{"formula": "Ti5Ga2P2", "sg": "#64", "xc": "r2SCAN", "minimum Ti–P interatomic distance [angstrom]": 2.44, "minimum Ti–Ga interatomic distance [angstrom]": 2.60}
{"formula": "BP4S3Br3", "sg": "#11", "xc": "r²SCAN+rVV10", "minimum B–P interatomic distance [angstrom]": 1.99, "minimum B–Br interatomic distance [angstrom]": 2.00, "minimum P–S interatomic distance [angstrom]": 2.08}
{"formula": "HfW3Fe8", "sg": "#156", "xc": "r2SCAN", "nearest-neighbour Fe–Fe distance [angstrom]": 2.38, "minimum W–Fe interatomic distance [angstrom]": 2.71, "minimum Hf–Fe interatomic distance [angstrom]": 2.84}
{"formula": "MgZnMn4S8", "sg": "#12", "xc": "r2SCAN", "minimum Mn–S interatomic distance [angstrom]": 2.37, "minimum Zn–S interatomic distance [angstrom]": 2.51, "minimum Mg–S interatomic distance [angstrom]": 2.55}
{"formula": "TbCu4Au", "sg": "#216", "xc": "r2SCAN", "nearest-neighbour Cu–Cu distance [angstrom]": 2.48, "minimum Cu–Au interatomic distance [angstrom]": 2.93, "minimum Tb–Cu interatomic distance [angstrom]": 2.93}
{"formula": "CaYGa3", "sg": "#63", "xc": "r2SCAN", "nearest-neighbour Ga–Ga distance [angstrom]": 2.42, "minimum Ca–Ga interatomic distance [angstrom]": 3.08, "minimum Y–Ga interatomic distance [angstrom]": 3.20}
{"formula": "ScPd3", "sg": "P63/mmc", "xc": "r2SCAN", "nearest-neighbour Pd–Pd distance [angstrom]": 2.79, "minimum Sc–Pd interatomic distance [angstrom]": 2.80}
{"formula": "Pb2MnSbO8", "sg": "#12", "xc": "r2SCAN", "minimum Mn–O interatomic distance [angstrom]": 1.93, "minimum Sb–O interatomic distance [angstrom]": 1.97, "minimum Pb–O interatomic distance [angstrom]": 2.15}
{"formula": "Cs2CrCl2F4", "sg": "#139", "xc": "r²SCAN+U+rVV10", "minimum Cr–F interatomic distance [angstrom]": 1.81, "minimum Cr–Cl interatomic distance [angstrom]": 2.33, "minimum Cs–F interatomic distance [angstrom]": 3.25}
{"formula": "PtRhTe2", "sg": "#160", "xc": "r²SCAN+rVV10", "minimum Rh–Te interatomic distance [angstrom]": 2.56, "minimum Pt–Te interatomic distance [angstrom]": 2.58}
{"formula": "CaC12", "sg": "#191", "xc": "r²SCAN+rVV10", "nearest-neighbour C–C distance [angstrom]": 1.43, "minimum Ca–C interatomic distance [angstrom]": 2.68}
{"formula": "Na3Bi2ScS6", "sg": "C2/m", "xc": "r2SCAN", "minimum Sc–S interatomic distance [angstrom]": 2.63, "minimum Bi–S interatomic distance [angstrom]": 2.81, "minimum Na–S interatomic distance [angstrom]": 2.86}
{"formula": "BaIrAs2", "sg": "#63", "xc": "r2SCAN", "minimum Ir–As interatomic distance [angstrom]": 2.45, "minimum Ba–As interatomic distance [angstrom]": 3.39}
{"formula": "Ba8In2P", "sg": "#12", "xc": "r2SCAN", "minimum Ba–P interatomic distance [angstrom]": 3.16, "minimum Ba–In interatomic distance [angstrom]": 3.53}
{"formula": "Cs3CuTeS9", "sg": "#64", "xc": "r²SCAN+rVV10", "nearest-neighbour S–S distance [angstrom]": 2.06, "minimum Cu–S interatomic distance [angstrom]": 2.27, "minimum Te–S interatomic distance [angstrom]": 2.34, "minimum Cs–S interatomic distance [angstrom]": 3.46}
{"formula": "NaCoF6", "sg": "R-3m", "xc": "r²SCAN+U", "minimum Co–F interatomic distance [angstrom]": 1.75, "minimum Na–F interatomic distance [angstrom]": 2.62}
{"formula": "Tl2PbTeO8", "sg": "#10", "xc": "r2SCAN", "minimum Te–O interatomic distance [angstrom]": 1.93, "minimum Pb–O interatomic distance [angstrom]": 2.06, "minimum Tl–O interatomic distance [angstrom]": 2.19}
{"formula": "SrCoO3", "sg": "#20", "xc": "r²SCAN+U", "minimum Co–O interatomic distance [angstrom]": 1.82, "minimum Sr–O interatomic distance [angstrom]": 2.49}
{"formula": "Ba2MnS4", "sg": "#62", "xc": "r²SCAN+rVV10", "minimum Mn–S interatomic distance [angstrom]": 2.14, "minimum Ba–S interatomic distance [angstrom]": 3.17}
{"formula": "C3H8N10O", "sg": "P-1", "xc": "r²SCAN+rVV10", "minimum H–N interatomic distance [angstrom]": 1.02, "minimum C–H interatomic distance [angstrom]": 1.08, "minimum C–O interatomic distance [angstrom]": 1.26, "minimum C–N interatomic distance [angstrom]": 1.29, "nearest-neighbour N–N distance [angstrom]": 1.29}
{"formula": "RuMo2Te4", "sg": "P-1", "xc": "r²SCAN+rVV10", "nearest-neighbour Mo–Mo distance [angstrom]": 2.65, "minimum Ru–Te interatomic distance [angstrom]": 2.66, "minimum Mo–Te interatomic distance [angstrom]": 2.70}
{"formula": "LaNiRh2B", "sg": "#123", "xc": "r2SCAN", "minimum Ni–B interatomic distance [angstrom]": 2.04, "minimum Rh–B interatomic distance [angstrom]": 2.13, "minimum La–Rh interatomic distance [angstrom]": 2.95}
{"formula": "LiBa2AsO", "sg": "#11", "xc": "r²SCAN+rVV10", "minimum Li–O interatomic distance [angstrom]": 1.86, "minimum Ba–O interatomic distance [angstrom]": 2.56, "minimum Li–As interatomic distance [angstrom]": 2.58}
{"formula": "Li2Ca3NpO6", "sg": "#12", "xc": "r2SCAN", "minimum Np–O interatomic distance [angstrom]": 2.24, "minimum Ca–O interatomic distance [angstrom]": 2.33, "minimum Li–O interatomic distance [angstrom]": 2.34}
{"formula": "MgCu5Al2", "sg": "#141", "xc": "r2SCAN", "nearest-neighbour Cu–Cu distance [angstrom]": 2.51, "minimum Cu–Al interatomic distance [angstrom]": 2.54, "minimum Mg–Cu interatomic distance [angstrom]": 2.62}
{"formula": "RbIBr3", "sg": "#59", "xc": "r²SCAN+rVV10", "minimum I–Br interatomic distance [angstrom]": 2.68, "minimum Rb–Br interatomic distance [angstrom]": 3.43}
{"formula": "Cs5TcO4Cl2", "sg": "#38", "xc": "r²SCAN+rVV10", "minimum Tc–O interatomic distance [angstrom]": 1.83, "minimum Cs–O interatomic distance [angstrom]": 2.93, "minimum Cs–Cl interatomic distance [angstrom]": 3.29}
{"formula": "Na3Ce2NpSe6", "sg": "#12", "xc": "r²SCAN+rVV10", "minimum Np–Se interatomic distance [angstrom]": 2.94, "minimum Ce–Se interatomic distance [angstrom]": 2.97, "minimum Na–Se interatomic distance [angstrom]": 3.03}
{"formula": "Y4Fe3B6", "sg": "C2/m", "xc": "r2SCAN", "nearest-neighbour B–B distance [angstrom]": 1.78, "minimum Fe–B interatomic distance [angstrom]": 2.15, "nearest-neighbour Fe–Fe distance [angstrom]": 2.47, "minimum Y–B interatomic distance [angstrom]": 2.64}
{"formula": "Ti3V2As3", "sg": "#193", "xc": "r2SCAN", "minimum Ti–As interatomic distance [angstrom]": 2.52, "nearest-neighbour V–V distance [angstrom]": 2.52}
{"formula": "Ni3Cu3Zn", "sg": "#176", "xc": "r2SCAN", "nearest-neighbour Ni–Ni distance [angstrom]": 2.45, "minimum Ni–Cu interatomic distance [angstrom]": 2.47, "minimum Cu–Zn interatomic distance [angstrom]": 2.50}
{"formula": "Sr2Pd4AgBi3", "sg": "P-4m2", "xc": "r²SCAN+rVV10", "minimum Pd–Bi interatomic distance [angstrom]": 2.66, "minimum Pd–Ag interatomic distance [angstrom]": 2.70, "minimum Sr–Pd interatomic distance [angstrom]": 3.56}